According to r²SCAN, rhombohedral ordered Mg<sub>0.8</sub>Zn<sub>0.2</sub>O (space group R3m) has a hole effective mass m<sub>h</sub>* harmonically averaged over directions of 1.101 m_e.